Within r2SCAN+D3(BJ), the (110) surface of HfTa2Mo2C5 in C2/m (11.9 Å film) is found to have a work function of 4.02 eV.

Within GGA-PBE, the AgCuAl₂(112̄0) surface in P6̄m2 (4.3 Å thick layer) is found to have a work function of 4.38 eV.

the B2 RuSi(1 1 0) surface (12.4 Å thick layer) was studied in GGA-PBE, where its work function equals 5.11 eV.

the AgCuSn(1 0 0) surface in I4/mmm (4.1 Å thick layer) was studied in GGA-PBEsol, where its work function equals 4.34 eV.

Sb on the S site (SbS) in a sheet of HfS₂ (12.5% Sb doping) was studied in HSE (remark: doubtful), where its work function equals 5.47 eV.

Within optB88-vdW, the (111) surface of fluorite-type CoSi2 in Fm-3m (15.3 Å film) is found to have a work function of 5.28 eV. Measurements on CoSi2 (Fm-3m) find a work function of 4.4 eV.

Within GGA-PBE, the TiWCP(112̄0) surface in R3m (7.8 Å thick layer) is found to have a work function of 4.04 eV.

Within GGA-PBEsol, the (010) surface of TaNbAsP in Imm2 (8.5 Å film) is found to have a work function of 4.68 eV.

Within GGA-PBE, a (001)-oriented film of WGeSi (~12 Å slab cut parallel to {110} of the tetragonal parent structure, with Pt occupying the outermost Ge sites) is found to have a work function of 5.00 eV.

Within GGA-PBEsol, a (001)-oriented film of TiSi₂ (about 8 Å thick, with zirconium in place of the outermost titanium) is found to have a work function of 3.50 eV.

Within GGA-PBEsol, a (112̄0)-oriented film of ZrB₂ (about 8 Å thick, with titanium in place of the outermost zirconium) is found to have a work function of 4.61 eV.

The (010) surface of NiCuAl2 in Cm (8.7 Å film) was studied in BLYP, where its work function equals 3.79 eV.

Within optB88-vdW, the TiMoN(1 1 0) surface in I4₁md (4.4 Å thick layer) is found to have a work function of 3.88 eV.

Within PBE+D4, the theta-Al₂Cu(1 0 1) surface (3.8 Å thick layer) is found to have a work function of 4.63 eV.

the Pt₂CuAl₆(1 0 0) surface in I4/mmm (4.2 Å thick layer) was studied in GGA-PBE, where its work function equals 4.40 eV.

the ZrP₂(0 1 0) surface in Pnma (3.5 Å thick layer) was studied in BLYP, where its work function equals 3.85 eV.